1. CsCeNiS3 (cesium cerium nickel sulfide) (Cmcm, No. 63): r2SCAN+rVV10 ΔE_f -1.58 eV atom⁻¹
2. Ti-Nb-Mo compound Ti5Nb2Mo4 (P-1, No. 2): DFT (r2SCAN) mean Bader basin volume V_Bader of Ti 13.2 Å³, mean Bader basin volume V_Bader of Nb 19.0 Å³, mean Bader basin volume V_Bader of Mo 19.5 Å³
3. Cu2NiGeO4 (P2/m, No. 10): r2SCAN+U K/G 2.57, longitudinal speed of sound 6.45 km/s, transverse sound velocity 3.27 km/s, average speed of sound 3.66 km/s, T_D 493 K, κ_min 1.5 W/m-K
4. V-Mo-Cr compound V2MoCr (P4/mmm, No. 123): DFT (r2SCAN) mean Bader basin volume V_Bader of V 11.2 Å³, mean Bader basin volume V_Bader of Mo 17.8 Å³, mean Bader basin volume V_Bader of Cr 14.2 Å³
5. K2PaU3O12 (potassium protactinium uranium oxide) (R-3m, No. 166): DFT (r2SCAN) μ_0M 0.033 T, P(E_F) 100 %
6. Ag2PdO2 (silver palladium oxide) (C2/m, No. 12): DFT (r2SCAN) electron effective mass m_n* (density of states) 1.8 mₑ, effective density of states in the conduction band at 300 K 6e+19 per cm³, energy distance from the lowest conduction band to the next 1.69 eV, effective hole mass 1.6 mₑ, hole DOS effective mass 5.3 mₑ, valence band effective density of states N_v at 300 K 3e+20 per cm³
7. MgZr2C (P63/mmc): DFT (r2SCAN) shortest Zr–C distance 2.29 Å, minimum Mg–Mg interatomic distance 3.33 Å
8. K2TlF3 (potassium thallium fluoride) (C2/m, No. 12): r2SCAN shifted to the HSE06 gap static refractive index n(0) 1.64, optical permittivity ε_opt 2.69, real refractive index (589 nm) 1.67, Δn(λ → ∞) 0.019, birefringence at a wavelength of 589 nm 0.025, Abbe number (ν_d) 30